First-principles data

Calculations on monoclinic Mg3ZnIn [C2/m, No. 12] with r2SCAN yield a formation energy of -0.07 eV per atom. With r2SCAN+U+rVV10, we obtain for trigonal TlCuMnBr6 [P312, No. 149] a formation energy of -0.73 eV per atom. Calculations on SrCa2H6 [Immm] with r2SCAN yield a formation energy of -0.63 eV per atom. With r2SCAN+rVV10, we obtain for monoclinic C14H12BrF3O2 [P21, No. 4] a formation energy of -0.36 eV per atom. Calculations on orthorhombic GdMnO3 with r2SCAN+U yield a formation energy of -2.98 eV per atom. Calculations on hexagonal HfMnB4 [P6/mmm, No. 191] with r2SCAN yield a formation energy of -0.68 eV per atom. With r2SCAN, we obtain for Cs2BaNb2O7 [C2/m] a formation energy of -2.83 eV per atom. With r2SCAN+rVV10, we obtain for orthorhombic Ta4VTe4 [Pbam, No. 55] a formation energy of -0.39 eV per atom. Calculations on triclinic C13H12O2S2 [P-1, No. 2] with r2SCAN+rVV10 yield a formation energy of -0.07 eV per atom. With r2SCAN+rVV10, we obtain for trigonal RbLiOsCl6 [P312, No. 149] a formation energy of -1.36 eV per atom. With r2SCAN, we obtain for monoclinic Pd8SnTe2 [Cm, No. 8] a formation energy of -0.34 eV per atom. With r2SCAN+rVV10, we obtain for (NH4)2S2O8 [P21/c] a formation energy of -0.93 eV per atom. In experiments on it, the formation enthalpy is -1659 kJ/mol. Calculations on CsFe(SeO4)2 [P-3m1] with r2SCAN+U yield a formation energy of -1.20 eV per atom. Calculations on tetragonal La2AgAu4Ga3 [P-4m2, No. 115] with r2SCAN yield a formation energy of -0.66 eV per atom. Calculations on SrAcCoO4 [Ama2] with r2SCAN+U yield a formation energy of -2.69 eV per atom. Calculations on trigonal CaMgAg2Al2 [P-3m1, No. 164] with r2SCAN yield a formation energy of -0.23 eV per atom. Calculations on BaAu2As2 [C2/m] with r2SCAN yield a formation energy of -0.60 eV per atom. Calculations on orthorhombic K2Zn5P4 [Cmcm, No. 63] with r2SCAN yield a formation energy of -0.46 eV per atom. With r2SCAN, we obtain for tetragonal RuRhPd [P4/nmm, No. 129] a formation energy of 0.04 eV per atom. With r2SCAN, we obtain for Th2Cu [I4/mcm] a formation energy of -0.08 eV per atom. Calculations on rhombohedral LaAmO4 [R-3m, No. 166] with r2SCAN yield a formation energy of -3.14 eV per atom. Calculations on orthorhombic Sc2HfIr3 [Cmmm, No. 65] with r2SCAN yield a formation energy of -1.09 eV per atom. With r2SCAN+U, we obtain for Ba3CrTa2O9 [C2/m] a formation energy of -3.21 eV per atom. With r2SCAN+rVV10, we obtain for triclinic C9H9FN2O [P-1, No. 2] a formation energy of -0.20 eV per atom. Calculations on monoclinic Cs2Be2AsP [Cm, No. 8] with r2SCAN+rVV10 yield a formation energy of -0.60 eV per atom. Calculations on monoclinic Cu2MgV2O8 [P21/c, No. 14] with r2SCAN yield a formation energy of -2.09 eV per atom. Calculations on Au2Zn [Cmcm] with r2SCAN yield a formation energy of -0.17 eV per atom. Calculations on orthorhombic ScRuRhGa [Pmmm, No. 47] with r2SCAN yield a formation energy of -0.79 eV per atom. With r2SCAN+rVV10, we obtain for monoclinic Ba3Bi2Sb4 [C2/m, No. 12] a formation energy of -0.78 eV per atom. Calculations on tetragonal Fe2AlGe [P4/mmm, No. 123] with r2SCAN yield a formation energy of 0.02 eV per atom. With r2SCAN, we obtain for orthorhombic La2WC3 [Cmce, No. 64] a formation energy of -0.29 eV per atom. With r2SCAN+rVV10, we obtain for monoclinic H5IO6 [P21/c, No. 14] a formation energy of -0.73 eV per atom. Experiment gives it a formation enthalpy of -185.78 kcal/mol (from solid iodine and gaseous elements).